First-principles data

formula	symmetry	system	method	remark	result
AgAl8	I4/mmm	-	r2SCAN meta-GGA	-	volume 16.1 Å3/atom
C3Hf2Nb2	P-1	V_C× (next to 3 Hf and 3 Nb), 35-atom host supercell, chemical potentials taken from the elemental phases	HSE06 hybrid DFT	doubtful: it includes the strain energy of another functional's geometry	energy of formation 2.69 eV